Simulation summary

amorphous In-Ga-Zn-O (In:Ga:Zn = 2:1:3), O atom (bonded to 3 In and 1 Zn at 2.04 to 2.33 Å), defect-free, quenched sample 5 / LAK on r2SCAN geometries (remark: such values missed their lab check; a learned potential made the glass) / quadrupole coupling C_Q of ¹⁷O -3.64 MHz
amorphous gallium zinc oxide with an atomic Ga:Zn ratio of 1:1, O atom (bonded to 1 Ga and 2 Zn; to 2 Ga and 2 Zn without the defect; 2.98 Å from the defect) at an O vacancy holding two H (charge +2; as one H on metal and a hydroxyl; the missing O was bonded to 2 Ga and 1 Zn; nearest metals Ga at 1.9 Å, Ga at 1.9 Å, Ga at 3.5 Å, Zn at 3.8 Å and Ga at 3.8 Å) / HSE06 on r2SCAN geometries (remark: such values missed their lab check; a learned potential made the glass; includes a lasting rearrangement of the glass) / quadrupole coupling C_Q of ¹⁷O -4.61 MHz
amorphous indium zinc oxide with an atomic In:Zn ratio of 1:1, O atom (bonded to 1 In and 3 Zn; 3.20 Å from the defect) at interstitial H (charge +1; as a hydroxyl; nearest metals Zn at 2.5 Å, Zn at 2.5 Å, Zn at 2.5 Å, In at 2.7 Å and In at 2.8 Å) / LAK on r2SCAN geometries (remark: such values missed their lab check; a learned potential made the glass; includes a lasting rearrangement of the glass) / quadrupole coupling C_Q of ¹⁷O 1.02 MHz
amorphous indium zinc oxide with an atomic In:Zn ratio of 2:1, O atom (bonded to 3 In; 2.58 Å from the defect) at an O vacancy holding one H (charge +1; as H on metal; the missing O was bonded to 4 In; nearest metals In at 1.9 Å, In at 2.1 Å, In at 2.4 Å, In at 2.6 Å and In at 3.3 Å) / LAK on r2SCAN geometries (remark: such values missed their lab check; a learned potential made the glass) / quadrupole coupling C_Q of ¹⁷O 4.06 MHz
amorphous In-Ga-Zn-O (In:Ga:Zn = 1:4:1), O atom (bonded to 2 Ga and 2 Zn; 2.68 Å from the defect) at an O vacancy holding two H (charge +2; as one H on metal and a hydroxyl; the missing O was bonded to 1 In, 1 Ga and 2 Zn; nearest metals Zn at 1.9 Å, Zn at 2.0 Å, Ga at 2.2 Å, In at 2.4 Å and Ga at 3.5 Å) / HSE06 on r2SCAN geometries (remark: such values missed their lab check; a learned potential made the glass; the structure isn't a minimum in HSE06) / quadrupole coupling C_Q of ¹⁷O -2.78 MHz
amorphous indium gallium oxide with an atomic In:Ga ratio of 1:2, O atom (bonded to 2 In and 2 Ga at 1.96 to 2.16 Å), defect-free, quenched sample 8 / r2SCAN with semicore states (remark: such values missed their lab check; a learned potential made the glass; the sign means little, as η is near 1) / quadrupole coupling C_Q of ¹⁷O -1.56 MHz
amorphous indium gallium oxide with an atomic In:Ga ratio of 2:1, O atom (bonded to 4 In; 3.34 Å from the defect) at an O vacancy (charge 0; the missing O was bonded to 4 In; nearest metals In at 1.8 Å, In at 2.1 Å, In at 2.3 Å, In at 2.7 Å and Ga at 3.7 Å) / r²SCAN (remark: such values missed their lab check; a learned potential made the glass) / quadrupole coupling C_Q of ¹⁷O 2.27 MHz / field-gradient asymmetry η 0.86
amorphous In-Ga oxide (In:Ga = 1:1), O atom (bonded to 2 In and 1 Ga at 1.82 to 2.09 Å), defect-free, quenched sample 8 / r2SCAN with semicore states (remark: such values missed their lab check; a learned potential made the glass) / quadrupole coupling C_Q of ¹⁷O 4.88 MHz
amorphous In-Ga-Zn oxide (In:Ga:Zn = 5:1:3), O atom (bonded to 3 In; 3.98 Å from the defect) at an O vacancy holding one H (charge -1; as H on metal; the missing O was bonded to 2 In, 1 Ga and 1 Zn; nearest metals Ga at 1.8 Å, In at 2.1 Å, In at 2.2 Å, Zn at 2.2 Å and In at 3.5 Å) / LAK on r2SCAN geometries (remark: such values missed their lab check; a learned potential made the glass; it may ionize in a larger cell; metals trap two of the electrons, and in HSE06 such forms are almost never as stable as charge +1; the sign means little, as η is near 1) / quadrupole coupling C_Q of ¹⁷O -3.83 MHz
amorphous indium zinc oxide with an atomic In:Zn ratio of 1:2, O atom (bonded to 2 In and 2 Zn; 3.92 Å from the defect) at an O vacancy holding one H (charge +1; as H on metal; the missing O was bonded to 2 In and 2 Zn; nearest metals Zn at 1.9 Å, In at 2.0 Å, Zn at 2.3 Å, In at 2.4 Å and Zn at 3.3 Å) / HSE06 on r2SCAN geometries (remark: such values missed their lab check; a learned potential made the glass) / quadrupole coupling C_Q of ¹⁷O -1.48 MHz
amorphous In-Ga-Zn-O (In:Ga:Zn = 4:1:1), O atom (bonded to 3 In; 2.78 Å from the defect) at an O vacancy holding two H (charge +2; as one H on metal and a hydroxyl; the missing O was bonded to 4 In; nearest metals In at 2.1 Å, In at 2.3 Å, In at 2.5 Å, In at 2.6 Å and Ga at 3.3 Å) / LAK on r2SCAN geometries (remark: such values missed their lab check; a learned potential made the glass) / quadrupole coupling C_Q of ¹⁷O 4.96 MHz
amorphous gallium zinc oxide with an atomic Ga:Zn ratio of 1:2, O atom (bonded to 2 Ga and 1 Zn; 3.94 Å from the defect) at an O vacancy (charge +2; the missing O was bonded to 1 Ga and 3 Zn; nearest metals Zn at 2.3 Å, Zn at 2.8 Å, Zn at 3.3 Å, Zn at 3.3 Å and Zn at 3.6 Å) / r²SCAN (remark: such values missed their lab check; a learned potential made the glass; includes a lasting rearrangement of the glass) / quadrupole coupling C_Q of ¹⁷O 4.67 MHz / field-gradient asymmetry η 0.58
amorphous Ga$_{2}$O$_{3}$, O atom (bonded to 3 Ga; to 4 Ga without the defect; 2.35 Å from the defect) at an O vacancy (charge 0; the missing O was bonded to 4 Ga; nearest metals Ga at 2.0 Å, Ga at 2.1 Å, Ga at 2.3 Å, Ga at 2.3 Å and Ga at 3.1 Å) / LAK on r2SCAN geometries (remark: such values missed their lab check; a learned potential made the glass) / quadrupole coupling C_Q of ¹⁷O 4.29 MHz
amorphous In-Ga-Zn-O (In:Ga:Zn = 2:3:1), O atom (bonded to 3 In and 1 Zn; 3.16 Å from the defect) at interstitial H (charge -1; as H on metal; nearest metals Ga at 1.6 Å, In at 2.0 Å, Zn at 3.0 Å, Ga at 3.1 Å and In at 3.5 Å) / HSE06 on r2SCAN geometries (remark: such values missed their lab check; a learned potential made the glass; usually not the lowest form at this charge; includes a lasting rearrangement of the glass) / quadrupole coupling C_Q of ¹⁷O -1.51 MHz
amorphous In-Ga-Zn-O (In:Ga:Zn = 5:1:6), O atom (bonded to 4 In; 3.96 Å from the defect) at interstitial H (charge -1; as H on metal; nearest metals Zn at 1.7 Å, In at 1.9 Å, Zn at 2.2 Å, Zn at 3.3 Å and In at 3.5 Å) / HSE06 on r2SCAN geometries (remark: such values missed their lab check; a learned potential made the glass; usually not the lowest form at this charge) / quadrupole coupling C_Q of ¹⁷O 2.30 MHz
amorphous In-Ga oxide (In:Ga = 1:5), O atom (bonded to 1 In and 2 Ga; 3.70 Å from the defect) at interstitial H (charge +1; as a hydroxyl; nearest metals Ga at 2.4 Å, Ga at 2.5 Å, Ga at 2.6 Å, Ga at 3.0 Å and Ga at 3.4 Å) / HSE06 on r2SCAN geometries (remark: such values missed their lab check; a learned potential made the glass) / quadrupole coupling C_Q of ¹⁷O 4.30 MHz